Simulation summary

BEEF-vdW predicts that 1T''-VTe2 in C2/m (remark: doubtful: it includes the strain energy of another functional's geometry) has a formation energy per atom of -0.28 eV per atom. r²SCAN gives Fe₃Co₂Pt in #164 a formation energy per atom of -0.20 eV per atom. r2SCAN+D3(BJ) gives AlSbSe in #11 a formation energy per atom of -0.54 eV per atom. DFT-LDA gives SrIn₂ in #191 a formation energy per atom of -0.50 eV per atom. GGA-PBEsol gives W₂NbAl₅ in #139 a formation energy per atom of -0.13 eV per atom. GGA-PBEsol gives Ag3In4Sn in P4mm a formation energy per atom of 0.01 eV per atom. RPA@r2SCAN predicts that Ni₂C in #136 has a formation energy per atom of 0.25 eV per atom. r²SCAN gives Ag₂AuSbTe₄ in #121 a formation energy per atom of -0.04 eV per atom.